Task: estimate the r2SCAN on HSE06 geometries result for Re on Ga's site in β-Ga2O3 [C2/m] (charge +3, spin 1/2, on the Ga site with 6 O at a mean 2.00 Å, about Cs symmetry, nucleus: Ga with 4 O at 1.80 to 1.99 Å, 3.44 Å from the atom with the most spin).
Answer: ⁶⁹Ga quadrupolar coupling constant C_Q 49.3 MHz and site spin magnetisation (Voronoi-cell integration) 0.001 electrons

Q: What does HSE06 give for the complex formed by gallium-site iron and gallium-site aluminum in wurtzite gallium nitride [P6_3mc, No. 186] (charge 0, spin 5/2, about C1 symmetry, nucleus: Ga with 4 N at 1.94 to 1.96 Å, 3.17 Å from the atom with the most spin)?
A: The ⁶⁹Ga quadrupolar coupling constant C_Q is 3.99 MHz, the quadrupole asymmetry parameter is 0.20, the site spin magnetisation (Voronoi-cell integration) is 0.008 electrons, the s contribution to the site's PAW-sphere spin magnetisation is 0.002 electrons, the p contribution to the site's PAW-sphere spin magnetisation is 0.004 electrons and the N_d↑ − N_d↓ in the atom's PAW sphere is 0.003 electrons.